DFT results

r2SCAN meta-GGA predicts that CuAgSe$_{3}$ (space group C2/c) has a plasma frequency of 2.02 eV, a rms Fermi velocity of 3.09 ×10⁵ m/s, a resistivity times mean free path of 39.6 ×10⁻¹⁶ Ω m², a lowest plasma frequency of 1.68 eV, a highest plasma frequency of 2.34 eV and a resistivity times mean free path along best axis of 32.1 ×10⁻¹⁶ Ω m².
r2SCAN+U predicts that FeF$_{4}$ (space group P2$_{1}$2$_{1}$2$_{1}$) has a mean spins with what they induce (Fe) of 4 μB.
r2SCAN shifted to the HSE06 gap predicts that Ca$_{2}$GeS$_{4}$ (space group P2$_{1}$) has an onset of direct absorption at 1 per μm of 3.81 eV, a theoretical onset above band gap of 0.29 eV, an onset of direct absorption at 10 per μm of 4.13 eV, a direct absorption at 589 nm of 0.00 per μm and an efficiency of an ideal solar cell 0.5 μm thick by direct absorption of 0.4 %.
r2SCAN meta-GGA predicts that NbRh5In4 (space group P4/mmm) has a nearest neighbours (Nb–Rh) of 2.76 Å and a nearest neighbours (Rh–In) of 2.77 Å.
r2SCAN meta-GGA gives orthorhombic TiLa$_{2}$O$_{5}$ an electrons per atom (filled shells, La 5d) of 1.1, a band centre from the valence band top (filled shells, La 5d) of -2.17 eV, an electrons per atom (filled shells, La 4f) of 0.2, a band centre from the valence band top (filled shells, La 4f) of -1.12 eV, an electrons per atom (filled shells, Ti 3d) of 2.0 and a band centre from the valence band top (filled shells, Ti 3d) of -2.74 eV.
r2SCAN meta-GGA gives GaPt$_{4}$Y$_{2}$Ge$_{3}$ (space group P-4m2) (remark: metallic, and in good metals electrons carry most of the heat) a bulk over shear modulus of 7.32, a longitudinal sound speed of 3.92 km/s, a transverse sound speed of 1.33 km/s, a mean sound speed of 1.51 km/s, a Debye temperature of 171 K and a minimum lattice thermal conductivity of 0.53 W/(m K).
r2SCAN meta-GGA predicts that Y5Mg4Ru (space group P4/mmm) has a mean Bader basin volume (Y) of 21.6 Å³, a mean Bader basin volume (Mg) of 29.3 Å³ and a mean Bader basin volume (Ru) of 34.1 Å³.
r2SCAN+U predicts that Sr2FeWO6 (space group P-1) has an electron mass (along a) of 1.0 m_e, an electron mass (at 7° from b) of 3.4 m_e and an electron mass (at 7° from the normal to the ab plane) of 16 m_e.
r2SCAN meta-GGA predicts that Pd$_{3}$Mg$_{9}$Ca (space group C2/m) has a colour CIELAB (L*) of 91, a colour CIELAB (a*) of -2, a colour CIELAB (b*) of 11 and a colour CIELAB (C*) of 12.
r2SCAN meta-GGA gives SiO$_{2}$ (space group P2/c) a mean Bader basin volume (Si) of 2.7 Å³ and a mean Bader basin volume (O) of 18.3 Å³.
r2SCAN meta-GGA predicts that BiZr$_{2}$Sc$_{2}$Sb (space group I4mm) has a unscreened plasma energy of free electrons of 3.32 eV, a least unscreened plasma energy over polarisations of 2.43 eV, a lowest plasmon of 16.10 eV, a sunlight absorbed by an opaque piece of 49 %, a daylight through a 10 nm film of 37 % and a width of hyperbolic range of 0.00 eV.
r2SCAN+rVV10 predicts that LaCaSr$_{2}$Se$_{4}$ (space group P2/m) has a mean Bader basin volume (Sr) of 19.3 Å³, a mean Bader basin volume (Ca) of 14.3 Å³, a mean Bader basin volume (La) of 23.1 Å³ and a mean Bader basin volume (Se) of 38.0 Å³.
r2SCAN meta-GGA predicts that Zr$_{2}$MnS$_{4}$ (space group C2/m) has a volume of 19.7 Å³ per atom.
r2SCAN meta-GGA gives Li$_{4}$PN$_{3}$ (space group Cc) an electrons per atom (filled shells, P 3p) of 1.6, a band centre from the valence band top (filled shells, P 3p) of -4.59 eV, an electrons per atom (filled shells, N 2p) of 4.6 and a band centre from the valence band top (filled shells, N 2p) of -2.49 eV.
r2SCAN + spin-orbit coupling predicts that ZnMg$_{2}$F$_{6}$ (space group Pnnm) has a valence spin splitting of 0.00 meV, a valence spin splitting coefficient α of 0.00 eV Å, a conduction spin splitting of 0.00 meV and a conduction spin splitting coefficient α of 0.00 eV Å.
r2SCAN+rVV10 predicts that InCdSbS (space group R3m) has a shear modulus of 19.2 GPa, a Young's modulus of 51.0 GPa, a Poisson ratio of 0.33, a density of 5.28 g/cm³, a hydrostatic bulk modulus of 50.1 GPa and a universal anisotropy index of 1.1.